First-principles data

Task: estimate the r2SCAN with semicore states result for a Zn atom (bonded to 6 O at 2.05 to 2.42 Å) in amorphous gallium zinc oxide with an atomic Ga:Zn ratio of 5:1 (quenched structure 6, no defects) (remark: such values missed their lab check; a learned potential made the glass).
Answer: quadrupole coupling C_Q of ⁶⁷Zn 11.0 MHz

Task: estimate the LAK on r2SCAN geometries result for a Zn atom (bonded to 4 O; 2.42 Å from the defect) at interstitial H (charge -1; as a hydroxyl; nearest metals Zn at 2.3 Å, Zn at 2.4 Å, Ga at 2.6 Å, Zn at 2.6 Å and In at 3.0 Å) in In-Ga-Zn oxide (amorphous, 1:3:6 metal atomic ratio) (remark: such values missed their lab check; a learned potential made the glass; metals trap two of the electrons, and in HSE06 such forms are almost never as stable as charge +1; includes a lasting rearrangement of the glass).
Answer: quadrupole coupling C_Q of ⁶⁷Zn -15.1 MHz

Q: What does DFT (r2SCAN) give for a Zn atom (bonded to 4 O; 3.29 Å from the defect) at two interstitial H from a split H2 (charge 0; as one H on metal and a hydroxyl; the metals nearest to either H are Zn at 1.6 Å, Zn at 1.7 Å, Zn at 2.5 Å, Zn at 2.5 Å and In at 2.7 Å) in amorphous indium zinc oxide with an atomic In:Zn ratio of 1:3 (remark: such values missed their lab check; a learned potential made the glass; includes a lasting rearrangement of the glass)?
A: The quadrupole coupling C_Q of ⁶⁷Zn is 21.0 MHz and the field-gradient asymmetry η is 0.65.

Task: estimate the LAK on r2SCAN geometries result for a Zn atom (bonded to 4 O at 1.93 to 2.06 Å) in In-Ga-Zn oxide (amorphous, 2:3:1 metal atomic ratio) (quenched structure 8, no defects) (remark: such values missed their lab check; a learned potential made the glass).
Answer: quadrupole coupling C_Q of ⁶⁷Zn 19.5 MHz

Task: estimate the DFT (r2SCAN) result for a Zn atom (bonded to 4 O; 3.89 Å from the defect) at an O vacancy holding one H (charge +1; as H on metal; the missing O was bonded to 2 Ga and 1 Zn; nearest metals Ga at 1.6 Å, Zn at 2.4 Å, Ga at 2.4 Å, Ga at 3.1 Å and Ga at 3.1 Å) in amorphous gallium zinc oxide with an atomic Ga:Zn ratio of 2:1 (remark: such values missed their lab check; a learned potential made the glass).
Answer: quadrupole coupling C_Q of ⁶⁷Zn 26.0 MHz and field-gradient asymmetry η 0.25

Q: What does HSE06 on r2SCAN geometries give for a Zn atom (bonded to 4 O; 3.28 Å from the defect) at an O vacancy holding one H (charge +1; as H on metal; the missing O was bonded to 3 In and 1 Zn; nearest metals In at 2.0 Å, Zn at 2.3 Å, In at 2.4 Å, In at 2.5 Å and Zn at 2.8 Å) in In-Ga-Zn oxide (amorphous, 2:1:3 metal atomic ratio) (remark: such values missed their lab check; a learned potential made the glass; the sign means little, as η is near 1)?
A: The quadrupole coupling C_Q of ⁶⁷Zn is 24.4 MHz.

Q: What does HSE06 on r2SCAN geometries give for a Zn atom (bonded to 3 O and 1 H; to 4 O without the defect; 1.62 Å from the defect) at interstitial H (charge -1; as H on metal; nearest metals Zn at 1.6 Å, Zn at 1.6 Å, Zn at 2.8 Å, Zn at 2.9 Å and Zn at 3.2 Å) in amorphous gallium zinc oxide with an atomic Ga:Zn ratio of 1:5 (remark: such values missed their lab check; a learned potential made the glass; usually not the lowest form at this charge; includes a lasting rearrangement of the glass)?
A: The quadrupole coupling C_Q of ⁶⁷Zn is 12.4 MHz.

Task: estimate the HSE06 on r2SCAN geometries result for a Zn atom (bonded to 5 O; 3.98 Å from the defect) at an O vacancy holding two H (charge 0; as two H on metals; the missing O was bonded to 4 Zn; nearest metals Zn at 1.9 Å, Zn at 1.9 Å, Zn at 1.9 Å, Zn at 2.2 Å and Ga at 3.5 Å) in amorphous In-Ga-Zn oxide (In:Ga:Zn = 5:1:6) (remark: such values missed their lab check; a learned potential made the glass; the sign means little, as η is near 1).
Answer: quadrupole coupling C_Q of ⁶⁷Zn -19.4 MHz

Task: estimate the r2SCAN with semicore states result for a Zn atom (bonded to 4 O at 1.94 to 2.01 Å) in amorphous gallium zinc oxide with an atomic Ga:Zn ratio of 1:1 (quenched structure 7, no defects) (remark: such values missed their lab check; a learned potential made the glass).
Answer: quadrupole coupling C_Q of ⁶⁷Zn 11.3 MHz

Task: estimate the LAK on r2SCAN geometries result for a Zn atom (bonded to 4 O; 3.63 Å from the defect) at an O vacancy holding two H (charge 0; as two H on metals; the missing O was bonded to 1 Ga and 3 Zn; nearest metals Ga at 1.7 Å, Zn at 2.2 Å, Zn at 2.4 Å, Zn at 2.5 Å and Zn at 3.3 Å) in amorphous Ga-Zn oxide (Ga:Zn = 1:2) (remark: such values missed their lab check; a learned potential made the glass; includes a lasting rearrangement of the glass).
Answer: quadrupole coupling C_Q of ⁶⁷Zn -11.4 MHz

Task: estimate the HSE06 on r2SCAN geometries result for a Zn atom (neighbours O at 1.91, 1.95, 1.98 and 2.02 Å; nearest metal Zn at 2.66 Å; 3.19 Å from the defect) at an O vacancy (charge +2; the missing O was bonded to 2 In and 2 Zn; nearest metals In at 2.2 Å, Zn at 2.2 Å, In at 2.4 Å, Zn at 2.5 Å and Zn at 3.2 Å) in amorphous indium zinc oxide with an atomic In:Zn ratio of 1:5 (remark: such values missed their lab check; a learned potential made the glass; the structure isn't a minimum in HSE06).
Answer: quadrupole coupling C_Q of ⁶⁷Zn 22.8 MHz and field-gradient asymmetry η 0.59

Task: estimate the LAK on r2SCAN geometries result for a Zn atom (bonded to 5 O; 3.77 Å from the defect) at an O vacancy with one H 3.4 Å away (charge -1; as H on metal; the missing O was bonded to 1 Ga and 2 Zn; the metals nearest to the vacant site are Zn at 1.6 Å, Zn at 1.7 Å, Zn at 2.1 Å, Zn at 2.2 Å and Zn at 3.3 Å) in amorphous In-Ga-Zn oxide (In:Ga:Zn = 1:1:4) (remark: such values missed their lab check; a learned potential made the glass; it may ionize in a larger cell; metals trap two of the electrons, and in HSE06 such forms are almost never as stable as charge +1; includes a lasting rearrangement of the glass).
Answer: quadrupole coupling C_Q of ⁶⁷Zn 19.6 MHz